{"compound": "monoclinic Zn₂Ta₂O₇", "space_group": "#15", "method": "r2SCAN", "enthalpy of formation [eV/atom]": -2.5}
{"compound": "trigonal CsCaPuBr₆", "space_group": "#163", "method": "r2SCAN+U", "enthalpy of formation [eV/atom]": -2.1}
{"compound": "HfAsS", "space_group": "Immm", "method": "r2SCAN", "enthalpy of formation [eV/atom]": -1.3}
{"compound": "tetragonal Ti₂FeRh", "space_group": "#123", "method": "r2SCAN", "enthalpy of formation [eV/atom]": -0.6}
{"compound": "orthorhombic Cu₃CoO₆", "space_group": "#65", "method": "r2SCAN+U", "enthalpy of formation [eV/atom]": -0.7}
{"compound": "rhombohedral MgAg₃Au₂", "space_group": "#155", "method": "r2SCAN", "enthalpy of formation [eV/atom]": -0.2}
{"compound": "tetragonal Pd₇InP₂Te₂", "space_group": "#139", "method": "r2SCAN", "enthalpy of formation [eV/atom]": -0.5}
{"compound": "cubic TiRhAs", "space_group": "#216", "method": "r2SCAN", "enthalpy of formation [eV/atom]": -1.0}
{"compound": "tetragonal CrFeRh", "space_group": "#107", "method": "r2SCAN", "enthalpy of formation [eV/atom]": 0.0}
{"compound": "trigonal TlSrPuBr₆", "space_group": "#163", "method": "r2SCAN+rVV10", "enthalpy of formation [eV/atom]": -1.8}
{"compound": "Pd2PtSn", "space_group": "F-43m", "method": "r2SCAN", "enthalpy of formation [eV/atom]": -0.4}
{"compound": "Ta4MoSe10", "space_group": "Cm", "method": "r2SCAN+rVV10", "enthalpy of formation [eV/atom]": -0.9}
{"compound": "tetragonal ScCoSi₃", "space_group": "#107", "method": "r2SCAN", "enthalpy of formation [eV/atom]": -0.5}
{"compound": "tetragonal K₂PbNb₂O₇", "space_group": "#139", "method": "r2SCAN", "enthalpy of formation [eV/atom]": -2.5}
{"compound": "monoclinic RbTiVBr₆", "space_group": "#15", "method": "r2SCAN+U+rVV10", "enthalpy of formation [eV/atom]": -1.5}
{"compound": "tetragonal Mg₅PtZn₄", "space_group": "#123", "method": "r2SCAN", "enthalpy of formation [eV/atom]": -0.2}